amorphous phase of In-Ga-Zn-O with 2:3:1 cation stoichiometry, Ga atom (bonded to 5 O; 3.53 Å from the defect) at an O vacancy with one H 2.9 Å away (charge -1; as H on metal; the missing O was bonded to 1 In and 2 Ga; the metals nearest to the vacant site are Ga at 1.4 Å, Ga at 1.6 Å, In at 2.2 Å, Ga at 2.8 Å and Ga at 3.5 Å); r2SCAN (remark: such values missed their lab check; a learned potential made the glass; metals trap two of the electrons, and in HSE06 such forms are almost never as stable as charge +1); quadrupole coupling C_Q of ⁷¹Ga -26.8 MHz; field-gradient asymmetry η 0.10
pristine monoclinic ZrO2(-111), C atom (in CH3O; bonded to 3 H and O) of reacted SiMe3(OMe) (split into C3H9Si (on O) and CH3O (on Zr)), adsorbed at a surface density of 0.75 × 10¹⁴ per cm²; HSE06 ΔSCF on r²SCAN+rVV10 geometries (remark: not checked against measurements; other products may be lower); core-level C 1s binding-energy shift (relative to C bonded to 3 H and O in gaseous SiMe3(OMe)) -1.03 eV
rhombohedral perovskite lanthanum aluminate, Co_Al defect, in the q = 0 charge state; r2SCAN (remark: such values missed their lab check, which had only other elements); initial-state La 3d binding-energy shift from the perfect crystal (mean over 8 atoms 3.3 Å from the defect's centre) -0.04 eV; initial-state Al 2p binding-energy shift from the perfect crystal (mean over 2 atoms 3.8 Å from the defect's centre) 0.06 eV
single Pt adatom on diamond(111) passivated by one H per top-layer C atom; PBEsol (remark: the same calculation in r2SCAN+rVV10 missed its lab check on metal adatoms; it has partly or wholly broken a bond of the surface); adsorption energy from the free atom (negative if bound) -2.985 eV
monoclinic hafnium oxide, (Ba_Hf–Ti_Hf) defect complex, charge -1, spin 1/2, about C1 symmetry, nucleus: Hf with 7 O at 2.04 to 2.20 Å, 2.15 Å from the atom with the most spin; PBEsol on HSE06 geometries (remark: this charge is never the stable one; the isotropic part lacks core polarization); isotropic ¹⁷⁷Hf hyperfine coupling a -9.34 MHz; axial ¹⁷⁷Hf hyperfine coupling b (A∥ = a + 2b) -0.44 MHz
Si0.5Ge0.5(100)-(2×1), with one Cl on each dimer atom, etch step (*Ge)2SiCl2 + Cl2(g) → (*Ge)SiCl3 + *GeCl (Cl2 breaking the Si-Ge back bond; once the site has reacted with 1 Cl2), at the Si that starts bonded to Cl at 2.03, Cl at 2.09, Ge at 2.37 and Ge at 2.43 Å, whose 2.43 Å bond breaks, 1.22 nm² cell; r²SCAN+rVV10 (remark: includes the strain of a crowded layer; one random arrangement of the alloy); change in the cell's outward dipole (at the transition state, from the surface before the step) 0.00 e Å; Hirshfeld charge of the reacting Ge atom (at the transition state) 0.01 e; Hirshfeld charge of the reacting Si atom (at the transition state) 0.17 e; change in the cell's outward dipole (with the products adsorbed, from the surface before the step) -0.11 e Å
the aqueous cleavage of the Si-N bond of SiF3-N(SiH3)2 (a cluster model of silicon nitride) by F⁻, 2 further explicit waters, etchant at 1 mol/L, associative path; DLPNO-CCSD(T)/CBS//B3LYP-D4 plus ωB97M-V/SMD solvation (remark: this method missed its lab check); Gibbs energy of the product complex relative to the separated reactants (25 °C) -69.1 kJ/mol
cleavage of fluorine from surface-bound SiFI3, with SiI3 and F both staying adsorbed, on Mo5Si3(110) terminated by silicon; harmonic transition-state theory on rev-vdW-DF2 (remark: this method missed its lab check on barriers; the path may rise further; only an estimate, as no saddle converged; further bonds break past the saddle); log10 of the forward rate constant in s⁻¹ (200 °C) 12.0; log10 of the forward rate constant in s⁻¹ (300 °C) 12.0; log10 of the forward rate constant in s⁻¹ (400 °C) 12.1; log10 of the backward rate constant in s⁻¹ (300 °C, per site at unit coverages) 1.8; log10 of the reaction probability per collision from the gas (300 °C) 0.0
gaseous OsI3, name: osmium triiodide; G0W0@ωB97X-D3(BJ)//ωB97X-D3(BJ) (remark: not checked against measurements); binding energy of occupied level 1 (counted from the highest, with levels of like energy grouped) 8.4 eV; binding energy of occupied level 2 (counted from the highest, with levels of like energy grouped) 8.5 eV; binding energy of occupied level 3 (counted from the highest, with levels of like energy grouped) 8.8 eV; binding energy of occupied level 4 (counted from the highest, with levels of like energy grouped) 9.2 eV; binding energy of occupied level 5 (counted from the highest, with levels of like energy grouped) 9.4 eV; binding energy of occupied level 6 (counted from the highest, with levels of like energy grouped) 9.5 eV
amorphous phase of In-Ga-Zn-O with 1:3:6 cation stoichiometry, Zn atom (bonded to 4 O at 1.98 to 2.03 Å), defect-free, melt-quenched sample 8; LAK on r²SCAN geometries (remark: such values missed their lab check; a learned potential made the glass); quadrupole coupling C_Q of ⁶⁷Zn -15.3 MHz
α-Al2O3 in R-3c, interstitial Ag, in its lowest form at each charge; HSE06 (remark: the same atoms are lower as another defect; the supercell may bias an open shell's anisotropy; not checked against measurements); transition level above the valence band top at a hydrostatic volume change of -1.5% (+2/+1) 1.884 eV; transition level above the valence band top at a hydrostatic volume change of +1.5% (+2/+1) 1.912 eV; transition level above the valence band top at -2% biaxial strain in the (001) plane (+2/+1) 1.863 eV; transition level above the valence band top at +2% biaxial strain in the (001) plane (+2/+1) 1.699 eV; transition level above the valence band top at -1% strain under uniaxial stress along [100] in the most favourable orientation (+2/+1) 1.907 eV; transition level above the valence band top at +1% strain under uniaxial stress along [100] in the most favourable orientation (+2/+1) 1.876 eV
Mo at the Ir/TiN coincidence phase boundary with (111) planes facing each other and N-terminated TiN, site of lowest segregation energy, one solute atom per 1.02 nm², near-coincidence match of 16:13 surface cells, in-plane rotation 13.9°, misfit accommodated by straining TiN 0.8% and 0.8%; r2SCAN (remark: an idealized interface, with no sites tried inside the TiN); shortest Mo-N distance from the solute 2.09 Å; shortest Mo-Ir distance from the solute 2.60 Å; Bader charge of the Mo solute 1.46 e; Hirshfeld magnetic moment of the Mo solute 0.00 μB; Voronoi volume of the Mo solute 13.3 Å³
adsorbate-free InP(110), reaction Si2H6(g) → SiH3* + SiH3* (dissociative adsorption; SiH3 goes to the In atom and SiH3 to the P atom) at two top atoms that face each other across a trough (bare In and bare P), cell area 1.47 nm²; r²SCAN+rVV10 (remark: charges from the smooth valence density); Bader charge of the reacting In atom at the transition state 0.86 e; Bader charge of the reacting P atom at the transition state -0.94 e
SiCl2OC(CH3)(CHC(CH3)(O))(ads) → SiClOC(CH3)(CHC(CH3)(O))(ads) + Cl(ads) on CoSi2(110) (Co/Si-terminated); optB88-vdW//rev-vdW-DF2 (remark: the same calculation in rev-vdW-DF2 missed its lab check); activation barrier from the adsorbed reactant 0.22 eV
W(110) with one threefold-site O atom per two top-layer W atoms (2×1 periodicity), C atom (in C2H6Al; bonded to 3 H and Al; one of 2 alike) of the adsorbed product of the step AlMe3 → AlMe2* + Me*, adsorbed at a surface density of 0.88 × 10¹⁴ per cm²; PBEsol ΔSCF on r²SCAN+rVV10 geometries (remark: its lab check passed, but had no case like this; the product may have lower forms); core-level C 1s binding energy (from the Fermi level, calibrated to one measured line) 283.27 eV
amorphous In-Zn oxide (In:Zn = 5:1), O atom (neighbours Zn at 2.04 Å (which has 4 O), In at 2.07 Å (5 O), In at 2.16 Å (6 O), In at 2.52 Å (6 O); 2.38 Å from the defect) at an O vacancy (charge +2; the missing O was bonded to 4 In; nearest metals In at 2.4 Å, In at 2.4 Å, In at 2.5 Å, In at 2.6 Å and Zn at 3.7 Å); r2SCAN (remark: not checked against measurements; a learned potential made the glass; without the cell's charged background, about 0.2 eV higher per unit of positive charge; with the core hole its sign may differ); initial-state O 1s binding-energy shift (relative to its element's mean in the defect-free film) 0.15 eV; initial-state O 1s binding-energy shift (relative to the same atom without the defect) 0.91 eV